How well do first-principles methods describe DyHO2 (P21/m)?

Density
- calculated, GGA-PBEsol: 7.498 g/cm³
- calculated, r²SCAN: 7.39 g/cm³
- measured: 7170 kg/m³, or 7.17 g/cm³ (monoclinic)